Computed values

## O-deficient, Ba-doped monoclinic Hf0.5Zr0.5O2 (P21/c), 3.12% of cation sites holding Ba and 1.56% of O sites empty for charge neutrality, clamped to the polar phase's (001) plane at +3% biaxial strain, in its own lowest orientation, one quasi-random Zr16Hf15BaO63 cell
r2SCAN+rVV10 results
average in-plane normal stress, (σ_1 + σ_2)/2, tension positive: 3.1 GPa